Calculated properties

Q: What does TASK give for GeO2 (space group No. 217)?
A: The TASK-calculated energy separation between the lowest direct gap and the fundamental gap is 0.05 eV.